{"compound": "Al12Sb3PAs8", "space_group": "Cm", "system": "biaxially strained by +1% in the (001) plane", "method": "PET-OMAD-S (machine-learned potential)", "volume [Å³ per atom]": 24.4}
{"compound": "wurtzite MgO", "space_group": "P6_3mc", "system": "keeping the ZnO lattice", "method": "PBE+D3(BJ)", "computed smallest direct gap [eV]": 3.626, "observed": "unstrained MgO (Fm-3m): band gap = 7.83 eV"}
{"compound": "Li2NbBiO6", "space_group": "R3", "system": "-1% axial strain in the [0001] direction", "method": "LAK", "hole mass (harmonic mean over directions) [m_e]": 2.044}
{"compound": "TaTiN2", "space_group": "P4/mmm", "system": "biaxially strained by +2.4% in the (001) plane", "method": "DFT-PBEsol", "density of states within about 0.2 eV of the Fermi level [states/eV per atom]": 0.433, "mean Fermi velocity [10⁵ m/s]": 8.470}
{"compound": "CoPt2NiAl4", "space_group": "I4mm", "method": "SevenNet-l3i5 (machine-learned potential)", "volume [Å³ per atom]": 13.4}
{"compound": "Mg4SSeTe2", "space_group": "P3m1", "method": "PET-OMat-S (machine-learned potential)", "bulk modulus [GPa]": 40}
{"compound": "NiFe2", "space_group": "I4/mmm", "method": "PET-OMat-S (machine-learned potential)", "energy of formation [eV per atom]": -0.02}
{"compound": "NiCu5", "space_group": "C2/m", "system": "biaxially strained by -2.25% in the (001) plane", "method": "DFT-PBEsol", "remark": "doubtful", "energy relative to the unstrained cell [meV/atom]": 13.76}